Task: estimate the r2SCAN meta-GGA result for TiPdPb (F-43m).
Answer: unit-cell edge length a 6.268 Å

Q: What does r2SCAN meta-GGA give for Pd substituting for Ni in Ir3Ni (P4/mmm) (1 in 8)?
A: The unit-cell edge length a is 2.705 Å, the c lattice constant is 7.361 Å, the ⟨d$_{NN}$⟩ (dopant site, 12-fold coordination) is 2.670 Å and the relative change in volume per atom is 1.157 %.

Q: What does r2SCAN meta-GGA give for Au2Ag3 (C2/m)?
A: The unit-cell edge length a is 9.148 Å, the cell length b is 4.111 Å, the c lattice constant is 6.468 Å, the mass density is 13.72 g/cm^3, the mean nearest-neighbour distance is 2.894 Å and the cell angle beta (conventional cell) is 134.4 °.

Q: What does r2SCAN meta-GGA give for Bi substituting for Si in hexagonal WSi2 (P6222) (1 in 18)?
A: The unit-cell edge length a is 4.651 Å, the c lattice constant is 6.689 Å, the ⟨d$_{NN}$⟩ (dopant site, 10-fold coordination) is 2.766 Å and the relative change in volume per atom is 4.311 %.

Q: What does DFT (PBEsol) give for a Mo substitutional on Mn in L21 AlCo$_{2}$Mn (1 in every 8 substituted)?
A: The unit-cell edge length a is 5.656 Å, the ⟨d$_{NN}$⟩ (dopant site, 8-fold coordination) is 2.444 Å and the relative change in volume per atom is 1.673 %.

Task: estimate the r2SCAN meta-GGA result for N substituting for O in LaNbPO (P4/nmm) (1 in 8).
Answer: unit-cell edge length a 4.076 Å, c lattice constant 9.278 Å, ⟨d$_{NN}$⟩ (dopant site, 4-fold coordination) 2.335 Å and relative change in volume per atom 1.595 %

Q: What does r2SCAN meta-GGA give for a P substitutional on S in ZnSc$_{4}$S$_{2}$ (P2$_{1}$/m, #11) (1 in every 8 substituted)?
A: The unit-cell edge length a is 3.670 Å, the cell length b is 12.57 Å, the c lattice constant is 6.248 Å, the ⟨d$_{NN}$⟩ (dopant site, 6-fold coordination) is 2.552 Å and the relative change in volume per atom is 0.596 %.

Q: What does r2SCAN meta-GGA give for a Ca substitutional on La in AlGa$_{3}$Pt$_{4}$La$_{2}$ (P$\bar{4}$m2, #115) (1 in every 8 substituted)?
A: The unit-cell edge length a is 4.272 Å, the c lattice constant is 10.61 Å, the ⟨d$_{NN}$⟩ (dopant site, 16-fold coordination) is 3.324 Å and the relative change in volume per atom is -0.687 %.